According to transition-state theory on rev-vdW-DF2//r²SCAN+rVV10, the reaction RuO4 → RuO4* (between the inhibitors) at a full inhibitor layer of butanoic acid (bound by nPrCOOH → C4H7O2* + ½ H2; 6.1 per nm²) on bare Cu(111) (1.48 nm² cell, gas at 10 Pa) (remark: not checked against measurements; from a constrained structure, not a true saddle; the adsorbed precursor is ionized, so this holds only at about one per cell; the inhibitors move aside, over an unknown barrier; the top may be a constrained point on the way into the layer; with estimated vibrations) has a log₁₀ of the net reaction rate per surface site (s⁻¹) at 150 °C, side reactions ignored of -16.4, a log₁₀ of the net reaction rate per surface site (s⁻¹) at 250 °C, side reactions ignored of -13.1 and a log₁₀ of the net reaction rate per surface site (s⁻¹) at 350 °C, side reactions ignored of -10.9. According to HSE06 (relaxed in HSE06) + transition-state theory with r²SCAN prefactors, interstitial hydrogen in amorphous indium gallium oxide (In:Ga = 1:2) (average over sites) (remark: a learned potential made the glass; not checked against measurements; in r2SCAN it would probably ionise first at some sites; a larger cell would probably lower r2SCAN's barrier at most sites) has a base-10 logarithm of the transition-state-theory rate (per second) for metal-bound H to hydroxyl conversion over the lowest barrier, q = -1, 100 °C of -3.0, a base-10 logarithm of the transition-state-theory rate (per second) for metal-bound H to hydroxyl conversion over the lowest barrier, q = -1, 250 °C of 1.7 and a base-10 logarithm of the transition-state-theory rate (per second) for metal-bound H to hydroxyl conversion over the lowest barrier, q = -1, 400 °C of 4.3.